Formula & Space group & Case & Method & Remark & Result \\
\hline
trigonal GeP2O6F2 & P-3 & lattice fixed to that of TiP2O6F2 & r2SCAN+D3(BJ) & - & calculated E_g (direct) 5.434 eV \\
cubic titanium disulfide & Pa-3 & - & GFN1-xTB (tight binding) & - & electronic density of states near the Fermi level (within about 0.4 eV) 1.791 states/eV per atom; isotropic shear modulus μ (Hill approximation) 64.62 GPa; Hill Young's modulus E_H 158.2 GPa; E − E(C2/m) -81.82 meV per atom; Poisson's ratio (Hill) 0.224; longitudinal sound speed in the polycrystalline material 6.962 km/s \\
monoclinic Ta2CoAl4 & Cm & - & MS-PBEl & doubtful: it includes the strain energy of another functional's geometry & formation enthalpy -0.22 eV/atom \\
orthorhombic La4NiPdN4 & Cmmm & +3.6% (001) biaxial strain, out-of-plane dimension fixed & DFT-r2SCAN & - & strain energy per atom 36.40 meV per atom; ⟨σ_∥⟩ (tension positive) 8.668 GPa \\
In3Al3P4As2 & P3m1 & +3% biaxial strain in the (0001) plane & PET-OMat-S (machine-learned potential) & - & average volume per atom 25.6 Å³ per atom \\
CuMoO4 & Cmcm & - & DFT-PBEsol & without LO-TO splitting & maximum zone-center phonon frequency (no LO-TO splitting) 939 cm⁻¹ \\
orthorhombic Zr2Ag2Tl3Sn & Fmmm & - & SevenNet-0 (machine-learned potential) & - & average volume per atom 22.7 Å³ per atom \\
tetragonal Fe3GaCd2 & P4/mmm & - & DFT-HSE06 & - & electronic density of states near the Fermi level (within about 0.2 eV) 0.338 states/eV per atom; spin polarization around the Fermi energy -44.07 %; highest spin moment of any atom 3.165 μB \\
cubic TaFe4Au & F-43m & - & PBEsol+SOC & - & magnetic moment 1.04 Bohr magnetons per atom \\
tetragonal Nb7Sn & I4/mmm & - & DFT-r2SCAN & - & formation enthalpy -0.06 eV/atom \\
monoclinic Ag2Cd2InGa & Pm & biaxial ε_∥ = +1.2%, (001) plane & PET-OMAD-S (machine-learned potential) & - & average volume per atom 19.5 Å³ per atom \\
CS2 & P42/mnm & - & PBEsol0 & - & calculated E_g (direct) 4.778 eV \\
URh2Ga2 & Fmmm & - & MACE-MPA-0 (machine-learned potential) & - & Debye temperature derived from elastic moduli 193.5 K \\
rhombohedral Ba2BiSbO6 & - & - & DFT-HSE06 & - & calculated energy gap 2.88 eV \\
monoclinic PtCu & C2 & biaxial ε_∥ = -2.4%, (100) plane & DFT-PBEsol & - & average volume per atom 13.0 Å³ per atom \\
monoclinic HfSn7B4N4 & Cm & - & PET-OMat-S (machine-learned potential) & - & average volume per atom 17.2 Å³ per atom \\
rhombohedral MgPbMn2Te4 & R3m & - & HSE12s & not the ground state & magnetic moment 1.25 Bohr magnetons per atom \\
In4Pd6SnPb & C2/m & +0.5% biaxial strain in the (100) plane & DFT-r2SCAN & - & maximum first-shell bond length around palladium 3.595 Å; strain component in the direction normal to (100) -0.548 % \\
Co6PtGe4 & P3m1 & +1.5% biaxial strain in the (0001) plane & DFT-HSE06 & - & calculated energy gap 0.00 eV \\
La3Cu3Sb4 & I-43d & - & DFT-HSE06 & - & calculated energy gap 0.53 eV \\
monoclinic CoCu6Al7 & P2/m & biaxial ε_∥ = +0.75%, (001) plane & DFT-PBEsol & - & average volume per atom 12.7 Å³ per atom \\
NbW2MoTe8 & P3m1 & - & r2SCAN+rVV10 & - & average volume per atom 26.1 Å³ per atom \\
AgCN & R3m & +1% biaxial strain in the (11-20) plane & HSE06+D3 & - & calculated energy gap 4.77 eV \\
Y2CAt2 & P-3m1 & on the lattice of In2CAt2 & OFR2 & - & calculated energy gap 0.00 eV \\